Q: What does r²SCAN give for Y4RhSb in C2/c?
A: The nearest neighbours (Y–Rh) is 2.84 Å and the nearest neighbours (Y–Sb) is 3.19 Å.

Q: What does r²SCAN give for FeCoGe4 in I4/mcm?
A: The nearest neighbours (Co–Ge) is 2.50 Å and the nearest neighbours (Fe–Ge) is 2.57 Å.

Task: estimate the r²SCAN+U+rVV10 result for Tl3MnIn3I8 in R-3m.
Answer: nearest neighbours (Mn–I) 2.96 Å, nearest neighbours (In–I) 3.41 Å and nearest neighbours (Tl–I) 3.44 Å

Task: estimate the r²SCAN result for NaBiCrMoO8 in I-4.
Answer: nearest neighbours (Cr–O) 1.65 Å, nearest neighbours (Mo–O) 1.77 Å, nearest neighbours (Bi–O) 2.41 Å and nearest neighbours (Na–O) 2.48 Å

Task: estimate the r²SCAN result for LiEuLuSe3 in C2/m.
Answer: nearest neighbours (Li–Se) 2.58 Å, nearest neighbours (Lu–Se) 2.79 Å and nearest neighbours (Eu–Se) 3.04 Å

Task: estimate the r²SCAN+U result for Ag2MgMnCl6 in R3.
Answer: nearest neighbours (Mg–Cl) 2.50 Å, nearest neighbours (Mn–Cl) 2.53 Å and nearest neighbours (Ag–Cl) 2.60 Å

Task: estimate the r²SCAN+U result for Li6MnBr8 in Fm-3m.
Answer: nearest neighbours (Mn–Br) 2.69 Å and nearest neighbours (Li–Br) 2.75 Å

Q: What does r²SCAN give for Ni8Al in I4/mmm?
A: The nearest neighbours (Ni–Ni) is 2.45 Å and the nearest neighbours (Ni–Al) is 2.48 Å.

Task: estimate the r²SCAN+rVV10 result for Eu8(CN)(CN2)3I9 in P3m1.
Answer: nearest neighbours (C–N) 1.18 Å, nearest neighbours (Eu–N) 2.52 Å and nearest neighbours (Eu–I) 3.30 Å

Task: estimate the r²SCAN+U result for BaFe(PO4)F2 in P21/c.
Answer: nearest neighbours (P–O) 1.52 Å, nearest neighbours (Fe–F) 1.93 Å, nearest neighbours (Fe–O) 1.95 Å and nearest neighbours (Ba–F) 2.67 Å

Task: estimate the r²SCAN result for Ca2Au2In in Immm.
Answer: nearest neighbours (Au–Au) 2.77 Å, nearest neighbours (Au–In) 2.84 Å and nearest neighbours (Ca–Au) 3.15 Å

Task: estimate the r²SCAN result for HfMnGe in I4/mmm.
Answer: nearest neighbours (Mn–Ge) 2.62 Å and nearest neighbours (Hf–Ge) 2.75 Å

Task: estimate the r²SCAN result for BaP2TeO8 in C2/m.
Answer: nearest neighbours (P–O) 1.51 Å, nearest neighbours (Te–O) 2.11 Å and nearest neighbours (Ba–O) 2.78 Å

Q: What does r²SCAN give for SrNiSn3 in Pmn21?
A: The nearest neighbours (Ni–Sn) is 2.48 Å and the nearest neighbours (Sr–Ni) is 3.14 Å.

Task: estimate the r²SCAN+U result for ZnNpF6 in Fm-3m.
Answer: nearest neighbours (Zn–F) 2.01 Å and nearest neighbours (Np–F) 2.17 Å

Q: What does r²SCAN+rVV10 give for In5Ga2Bi4 in P-1?
A: The nearest neighbours (Ga–Ga) is 2.59 Å, the nearest neighbours (Ga–Bi) is 2.87 Å, the nearest neighbours (In–Ga) is 3.02 Å and the nearest neighbours (In–In) is 3.03 Å.

Q: What does r²SCAN give for PtAuAl2 in P4mm?
A: The nearest neighbours (Pt–Al) is 2.52 Å and the nearest neighbours (Au–Al) is 2.61 Å.

Task: estimate the r²SCAN result for Pa8ZrS17 in C2/m.
Answer: nearest neighbours (Zr–S) 2.47 Å and nearest neighbours (Pa–S) 2.72 Å

Task: estimate the r²SCAN result for Ni6SbSe2 in I4mm.
Answer: nearest neighbours (Ni–Se) 2.28 Å, nearest neighbours (Ni–Sb) 2.59 Å and nearest neighbours (Ni–Ni) 2.60 Å

Q: What does r²SCAN+rVV10 give for RbSrMgI5 in C2/c?
A: The nearest neighbours (Mg–I) is 2.72 Å, the nearest neighbours (Sr–I) is 3.15 Å and the nearest neighbours (Rb–I) is 3.56 Å.

Q: What does r²SCAN give for La3Au4Ga2 in C2/m?
A: The nearest neighbours (Au–Ga) is 2.61 Å and the nearest neighbours (La–Au) is 3.20 Å.

Task: estimate the r²SCAN result for La2Pd3InSn4 in P-4m2.
Answer: nearest neighbours (Pd–Sn) 2.60 Å, nearest neighbours (In–Sn) 2.83 Å and nearest neighbours (La–Sn) 3.46 Å

Task: estimate the r²SCAN+U+rVV10 result for LiTl2VCl6 in C2/m.
Answer: nearest neighbours (V–Cl) 2.38 Å, nearest neighbours (Li–Cl) 2.48 Å and nearest neighbours (Tl–Cl) 3.37 Å

Q: What does r²SCAN give for Ag6SnBi in P-6m2?
A: The nearest neighbours (Ag–Ag) is 2.88 Å, the nearest neighbours (Ag–Sn) is 3.02 Å and the nearest neighbours (Ag–Bi) is 3.06 Å.